Simulation summary

PET-OMAD-S (machine-learned potential) gives PbSrTi2O6 (P4/mmm, No. 123) (P = 6 GPa) an average volume per atom of 12 Å^3/atom. MACE-MPA-0 (machine-learned potential) predicts that CuBi2S4 (C2/m) has an average volume per atom of 23 Å^3/atom. DFT-PBEsol gives WIr3Co2 (C2/m, No. 12) (-2.25% [001] uniaxial strain) an average volume per atom of 13 Å^3/atom. rev-vdW-DF2 gives SrPbBi4O8 (Cm, No. 8) an average volume per atom of 18 Å^3/atom. r²SCAN+rVV10 gives In6GaP7 (R3, No. 146) an average volume per atom of 25 Å^3/atom. HSEsol predicts that V3Al (P63/mmc) has an average volume per atom of 13 Å^3/atom. TPSS gives AlB2N2P (P3m1, No. 156) an average volume per atom of 10 Å^3/atom. MS-B86bl predicts that YbMn2Sn2 (I4/mmm, No. 139) (remark: not the ground state; doubtful) has an average volume per atom of 23 Å^3/atom.